DFT results

low-density a-InGaZnO₄ model with ρ = 5.24 g·cm⁻³, Ga atom (bonded to 4 O; 3.88 Å from the defect) at an O vacancy (charge 0; the missing O was bonded to 1 In and 2 Zn; nearest metals In at 1.7 Å, Zn at 1.7 Å, Zn at 2.9 Å, Ga at 3.1 Å and Ga at 3.3 Å); LAK on r2SCAN geometries (remark: such values missed their lab check; a learned potential made the glass); ⁷¹Ga QCC (C_Q) 27.8 MHz